Computed values

formula & case & method & remark & E_ads (negative for stable adsorption) [eV] \\
\hline
CH₄ adsorbed on OH-terminated amorphous SiO₂ (4.1 OH nm⁻²) & undissociated, 0.69 molecules/nm² & RPA@PBEsol//r2SCAN+rVV10 & the same calculation in CCSD(T)-corrected RPA+rSE missed its lab check; one small patch, and a learned potential made the glass; the surface is metastable, as it has a lower form & -0.14 \\